r²SCAN+rVV10 gives the reaction Hf-O + NH3 → Hf-NH2 + H-O of one molecule with one Hf-O bond in non-crystalline Hf2Si2O5N2 (at one 2.03 Å bond picked as typical, with the attacked Hf bonded to 5 O and 1 N, and the leaving O to 1 Si and 2 Hf at angles of 84° and 131° to the bond, before the molecule comes) (remark: a learned potential made the glass) a net Bader charge of the hafnium atom under attack of 2.63 e and a Bader charge on the leaving O atom of -1.50 e.